According to r²SCAN, an O atom (bonded to 2 Ga and 1 Zn; to 2 Ga and 2 Zn without the defect; 3.31 Å from the defect) at interstitial H (charge +1; as a hydroxyl; nearest metals Zn at 2.4 Å, In at 2.6 Å, Zn at 2.8 Å, Ga at 3.2 Å and Ga at 3.4 Å) in amorphous oxide with a metal composition of In:Ga:Zn = 3:2:1 (remark: not checked against measurements; a learned potential made the glass; without the cell's charged background, about 0.2 eV higher per unit of positive charge; with the core hole its sign may differ) has an initial-state O 1s binding-energy shift (relative to its element's mean in the defect-free film) of -0.15 eV and an initial-state O 1s binding-energy shift (relative to the same atom without the defect) of -0.71 eV.